{"formula": "NiTi₂O₅", "sg": "Cmcm", "xc": "GGA-PBEsol", "hole mass (harmonic mean over directions) [m_e]": 1.252, "shear modulus (Hill average) [GPa]": 66.88, "Young's modulus (Hill average) [GPa]": 178.9, "largest spin moment on one atom [μB]": 1.509, "Poisson's ratio (Hill average)": 0.338, "longitudinal speed of sound in a polycrystal [km/s]": 7.875}
{"formula": "MgScCu₂ (10-10) surface", "sg": "P6₃/mmc", "case": "d_slab = 7.6 Å", "xc": "GGA-PBEsol", "density of states within about 0.2 eV of the Fermi level [states/eV per atom]": 0.715}
{"formula": "MnNiP (001) surface", "sg": "P4/nmm", "case": "d_slab = 11.6 Å", "xc": "GGA-PBEsol", "magnetic moment [μB per atom]": 0.94}
{"formula": "V₃PdCu", "sg": "I4mm", "xc": "PBEsol+DMFT", "computed band gap [eV]": 0.00}
{"formula": "CsRbLiCdF₆", "sg": "F-43m", "xc": "MS0", "formation energy [eV per atom]": -2.35}
{"formula": "Rh₂Sn₃ (11-20) surface", "sg": "P6₃/mmc", "case": "d_slab = 4.2 Å", "xc": "HSE12s", "remark": "doubtful: it includes the strain energy of another functional's geometry", "surface energy [J/m²]": 1.16}
{"formula": "BaPd₃Ga₂", "sg": "P6/mmm", "case": "Au-on-Pd substitution (Au_Pd), 1 in every 18 substituted", "xc": "r²SCAN", "substitution energy [eV]": 0.70}
{"formula": "TaCu₅", "sg": "P4/mmm", "xc": "GGA-PBEsol", "remark": "without LO-TO splitting", "highest zone-center phonon [cm⁻¹]": 254}
{"formula": "Mg₂MnBr₆", "sg": "P-31m", "xc": "rVV10", "remark": "doubtful", "electron effective mass [electron masses]": 3.02}
{"formula": "BaCu2P2", "sg": "P4/nmm", "case": "(100) surface, 6.3 Å film", "xc": "r²SCAN", "work function [eV]": 3.74}
{"formula": "Al₆P₃As₂Sb", "sg": "Cm", "case": "Si-on-Al substitution (Si_Al) (site 4 of 6), 1 in every 36 substituted", "xc": "HSE", "computed widest gap near the Fermi level [eV]": 1.493, "computed gap between filled and empty levels [eV]": 0.000}
{"formula": "Zr₅Ti₄Ir₄ (110) surface", "sg": "I4/m", "case": "d_slab = 14.9 Å", "xc": "HSE", "work function [eV]": 3.42}